Calculated properties

Q: What does DFT (r2SCAN) give for the In3Se2S2(010) surface (C2/m, no. 12) (9.6 Å thick film)?
A: The surface energy γ is 0.4 J/m^2.